double perovskite Ca2FeOsO6 in P21/c, (010) surface, 11.0 Å film by r2SCAN+rVV10 (remark: doubtful: the run may have ended in a false, metastable or unconverged electronic or spin state) → conduction band minimum below the vacuum level 4.7 eV
orthorhombic Co4NiPd(110) surface in #38, 4.3 Å film by hybrid DFT (HSE06) (remark: doubtful: it includes the strain energy of another functional's geometry) → surface energy per unit area 1.4 J m⁻²
tetragonal In2LaMgZn in #119 by DFT (r2SCAN) → D(E) averaged from about 0.4 eV below to about 0.4 eV above E_F 0.322 states/eV per atom
TaWSe3Te in Imm2, neutral Se-on-Te antisite, 24-atom cell by hybrid DFT (HSE06) → D(E) averaged from about 0.4 eV below to about 0.4 eV above E_F 0.324 states/eV per atom
tetragonal BaP2Pd4Sn in #123, neutral phosphorus antisite on the palladium site (P(Pd)), 32-atom cell by DFT (PBEsol) → D(E) averaged from about 0.4 eV below to about 0.4 eV above E_F 0.524 states/eV per atom
tetragonal CrMo2N2Ta in #99, tungsten replacing tantalum (W(Ta)), 1 in 4 by DFT (PBEsol) → unit-cell parameter a 3.015 Å, unit cell dimension c 7.582 Å, ⟨d_NN⟩ (dopant site, 5-fold coordination) 2.136 Å, volume change per atom -0.657 %
Rb2AgTaS4 in Fddd, (010) surface, 16.9 Å film by TM → conduction band minimum below the vacuum level 2.9 eV
hexagonal Si2Ta(11-20) surface, 7.9 Å film by r2SCAN+SOC → D(E) averaged from about 0.2 eV below to about 0.2 eV above E_F 0.455 states/eV per atom
monoclinic AsSbSe2Y4 in #10, germanium replacing antimony (Ge(Sb)), 1 in 4 by DFT (PBEsol) → ΔE_sub 0.0 eV
monoclinic LaNb2O6(110) surface in #12, 11.0 Å film by BEEF-vdW (remark: doubtful: it includes the strain energy of another functional's geometry) → surface energy per unit area 0.7 J m⁻²
tetragonal OSc3Sn(101) surface in #127, 12.7 Å film by hybrid DFT (HSE06) → calculated band gap 0.0 eV
monoclinic Rb8SSeTe2 in #10 by HLE17 → average electron effective mass 0.40 m₀
orthorhombic Cd4Hg2S5Te in #21, neutral sulfur monovacancy (V(S)) (site 1 of 3), 24-atom cell, from the pure elements by DFT (r2SCAN) → formation energy E_f 1.8 eV
trigonal CNTi6 in #163, neutral nitrogen antisite on the carbon site (N(C)), 48-atom cell by hybrid DFT (HSE06) (remark: doubtful: the average over energy may be far from the value at the Fermi level itself, and can even change the other way) → D(E) averaged from about 0.4 eV below to about 0.4 eV above E_F 0.526 states/eV per atom
CrVO4-type InO4V, aluminum replacing vanadium (Al(V)), 1 in 6 by r2SCAN+rVV10 → M_tot per cell 2 Bohr magnetons, maximum local spin moment 0.758 Bohr magnetons
monoclinic S8Se2Sn5 in #12, two-dimensional (2D) nanosheet, 2 layers by r2SCAN+D3(BJ) (remark: doubtful) → average electron effective mass 0.40 m₀